DFT results

HfSnPtSe<sub>6</sub> (No. 146); r2SCAN+D3(BJ); average electron effective mass: 1.22 m0
Ca<sub>2</sub>BiAs(110) slab (No. 123), 7.5 Å thick film; HSEsol; calculated E<sub>g</sub>: 0.00 eV
Rh<sub>5</sub>Ni(110) slab (No. 123), 3.8 Å thick film; r2SCAN; average DOS within approximately ±0.2 eV of the Fermi level: 2.168 states/eV per atom
LaRh<sub>6</sub>Se<sub>8</sub> (No. 148), neutral Se vacancy defect (Vac<sub>Se</sub>) (3-fold site), cell size N<sub>atoms</sub> = 30; r2SCAN; average outward movement of the atoms coordinating the defect site: -0.077 Å; maximum host-atom displacement: 0.154 Å
La<sub>3</sub>Ag<sub>2</sub>Zn(101) slab (No. 123), 10.6 Å thick film; PET-MAD-S 1.6 (machine-learned potential); surface energy γ: 1.00 J m-2
TaNbRu<sub>4</sub>Rh<sub>2</sub> (No. 25), Ir replacing Ru (Ir<sub>Ru</sub>) (site 4 of 4), 1 out of 16; r2SCAN; average DOS within approximately ±0.4 eV of the Fermi level: 0.882 states/eV per atom
Ga3AlP2Sb2 (Amm2), neutral Ga vacancy (site 1 of 2), 32-atom cell, from the pure elements; rMS-RPBEl (remark: doubtful: it includes the strain energy of another functional's geometry); defect formation energy: 2.19 eV
RhAuSn<sub>2</sub> (No. 164); HSE06; calculated E<sub>g</sub>: 0.00 eV
MgY<sub>2</sub>Se<sub>3</sub> (No. 139); LDA; calculated E<sub>g</sub>: 0.00 eV
YZr<sub>2</sub>N<sub>3</sub>(001) slab (No. 139), 13.9 Å thick film; HSE06; average DOS within approximately ±0.2 eV of the Fermi level: 0.215 states/eV per atom
SnWSe<sub>4</sub> (No. 10); optB88-vdW (remark: doubtful: it includes the strain energy of another functional's geometry); mixing enthalpy with respect to P-3m1 SnSe<sub>2</sub> and P-3m1 WSe<sub>2</sub>: 16.27 meV/atom
Sc<sub>6</sub>Ag<sub>5</sub>Cu (No. 71), neutral interstitial O (O<sub>i</sub>), 24-atom supercell, referenced to the pure elements; r2SCAN; defect formation energy: -4.78 eV
Mn<sub>5</sub>FeCo<sub>6</sub>(010) slab (No. 65), 17.9 Å thick film; HSE06; net magnetization: 2.56 Bohr magnetons per atom
MgZn5Te6 (P3m1), Au substituting for Zn (site 2 of 5), 1 in 15; PBEsol+D3(BJ) (remark: doubtful: it includes the strain energy of another functional's geometry); substitutional energy: 1.37 eV
Sr<sub>2</sub>IrN<sub>2</sub>(001) slab (No. 139), 18.6 Å thick film; r2SCAN+SOC; E<sub>vac</sub> − E<sub>F</sub>: 1.47 eV
2H-VS<sub>2</sub>, Ta replacing vanadium (Ta<sub>V</sub>), 1 out of 8; rev-vdW-DF2; average DOS within approximately ±0.4 eV of the Fermi level: 0.536 states/eV per atom; spin polarisation of the electronic states near the Fermi level: -16.10 %; total spin magnetic moment of the cell: 5.917 μB; maximum site-projected spin moment: 0.752 μB